DFT results

Compound, Case, Functional, Remark, Result
gas-phase reaction C2H4 → CH2CH + H, -, ωB97M-V//PBE0-D3(BJ), -, reaction enthalpy at 298 K 462.2 kJ/mol
an isolated pair of neutral Mg and Cs atoms, "lowest electronic state found, relative to the separate atoms", scalar-relativistic r2SCAN, not checked against measurements, potential energy of interaction with the atoms 1.1 Å apart 88.38 eV; potential energy of interaction with the atoms 1.2 Å apart 64.19 eV; potential energy of interaction with the atoms 1.3 Å apart 47.24 eV; potential energy of interaction with the atoms 1.4 Å apart 34.87 eV; potential energy of interaction with the atoms 1.5 Å apart 25.73 eV; potential energy of interaction with the atoms 1.6 Å apart 19.02 eV